Calculated properties

With DFT-LDA, we obtain for Cd_Co in TiCoSi (space group P-62m) (1 in 9) (remark: doubtful: it includes the strain energy of another functional's geometry) a substitution energy of 2.3 eV.
With PET-OMat-S (machine-learned potential), we obtain for K_La (next to 2 Ge and 1 In) in La4InGe (space group P21/m) (1 in 16) a substitution energy of 1.4 eV.